Calculated properties

crystal  space group  case  method  m_h* (harmonic average over directions) [m0]
cubic CaTiO3  Pm-3m  -  r²SCAN  1.152
Cs2Ge2Br3I3  Cm  (001) plane strained biaxially by -1.2%  GLLB-SC  0.062